AgAsO₂ (C2, #5) | DFT (r2SCAN) | strongest infrared line: 678 cm-1 | strongest infrared line's intensity: 565 km/mol | total infrared intensity: 2230 km/mol | highest polar longitudinal frequency: 810 cm-1
Ir5Sn7 (I4mm) | PBEsol + spin-orbit coupling | superconducting temperature at other mu star (0.10): 1.7 K | superconducting temperature at other mu star (0.16): 0.57 K
defect chalcopyrite HgAl₂S₄, at 600 kelvin | DFT (r2SCAN) | median free path (heat carriers): 12 nm | median speed (heat carriers): 2.0 km/s | median lifetime (heat carriers): 6.6 ps
Bi₃SbS₆ (P2₁/m, #11), negative charge carriers (e⁻) | r2SCAN + spin-orbit coupling (remark: The undoped crystal's own electrons and holes change the coefficient by 10 μV/K or more up to 10¹⁸ per cm³ at 900 K, and the second set's often at heavier doping and lower temperature too. Those values hang on the gap, and on giving electrons and holes the same relaxation time. r2SCAN usually makes a gap too narrow. HSE06 gives these bands a gap of 1.19 eV) | Seebeck coefficient at 600 K (doping 1e+18 per cm³): -543 μV/K | Seebeck coefficient at 600 K (doping 1e+19 per cm³): -347 μV/K | Seebeck coefficient at 600 K (doping 1e+20 per cm³): -160 μV/K | Seebeck coefficient at 600 K (doping 1e+21 per cm³): -48 μV/K
In2SeS2 (P-3m1) | HSE06 + spin-orbit coupling | undoped Seebeck coefficient (a, 600 K): -699 μV/K | undoped Seebeck coefficient (a, 900 K): -468 μV/K | undoped Seebeck coefficient (c, 600 K): -220 μV/K | undoped Seebeck coefficient (c, 900 K): -151 μV/K
PtAlO4 (I41md) | DFT (r2SCAN) | calculated band gap with spin-orbit coupling: 0.00 eV
ZrRhBi (F-43m) | DFT (r2SCAN) | highest phonon frequency: 226 cm-1 | highest longitudinal phonon frequency at gamma: 226 cm-1 | mean phonon frequency: 146 cm-1 | Debye temperature of the mean phonon frequency: 280 K | widest phonon gap: 20 cm-1 | zero point energy: 27.1 meV/atom
ordered Hg₀.₅Cd₀.₂₅Zn₀.₂₅S (I4̄2m, #121) | DFT (r2SCAN) | largest Pockels coefficient: 11.1 pm/V | largest n3r: 215 pm/V | largest n3r over the permittivity along the field: 13.6 pm/V
Sr₂GeO₄ (strontium orthogermanate) (Fddd, #70), negative charge carriers (e⁻) | HSE06 + spin-orbit coupling | Seebeck coefficient at 900 K (doping 1e+18 per cm³): -521 μV/K | Seebeck coefficient at 900 K (doping 1e+19 per cm³): -324 μV/K | Seebeck coefficient at 900 K (doping 1e+20 per cm³): -145 μV/K
Sr2Pd3P3 (Immm) | DFT (r2SCAN) | electron phonon coupling lambda: 0.39 | three lowest branches share of lambda: 26 % | superconducting temperature: 0.19 K | superconducting temperature anisotropic: 0.59 K | superconducting temperature by McMillan's formula: 0.22 K | superconducting temperature by Allen and Dynes formula: 0.22 K
ordered CaSe₀.₇₅S₀.₂₅ (P2/c, #13) | r2SCAN+rVV10 | rms displacement at 298 K (Ca, a): 0.093 Å | rms displacement at 298 K (Ca, b): 0.093 Å | rms displacement at 298 K (Ca, c): 0.093 Å | rms displacement at 298 K (Se, a): 0.088 Å | rms displacement at 298 K (Se, b): 0.087 Å | rms displacement at 298 K (Se, c): 0.088 Å
ordered Mg₀.₁₂₅Cd₀.₈₇₅Te (F4̄3m, #216) | r2SCAN+rVV10 | rms displacement along one axis at 0 K (Mg): 0.064 Å | rms displacement along one axis at 0 K (Cd): 0.049 Å | rms displacement along one axis at 0 K (Te): 0.043 Å